- C12H6Se6 (#15), pressurized to 2 GPa: DFT (LDA) computed electronic band gap 0.53 eV
- Ba2Bi2O7 (#12), -3.6% biaxial (010) strain at constant perpendicular cell length: DFT-HSE06 computed electronic band gap 2.75 eV
- C20H19NO4 (#2): RS-DDH computed electronic band gap 3.82 eV
- Mn2FeCo (#44): DFT-HSE06 computed electronic band gap 0.00 eV
- C14H18Ag2Cl4N2 (#12): HISS computed electronic band gap 1.72 eV
- NaLu2NbO6 (#146), ordered, space group R3, 75% unlike pairs: DFT-HSE06 computed electronic band gap 5.69 eV
- LiVTe2 (#194): DFT-PBEsol computed electronic band gap 0.36 eV
- Cu2Ag7 (#162), pressurized to 6 GPa: rMS-RPBEl computed electronic band gap 0.00 eV